DFT results

| crystal | symmetry | case | theory | ⟨δ⟩ relative to CaSnO3 or SnO2 [mm/s] |
|---|---|---|---|---|
| CaLa3Sn12 | P4/mmm | 119Sn Mössbauer spectrum | r2SCAN meta-GGA | 2.50 |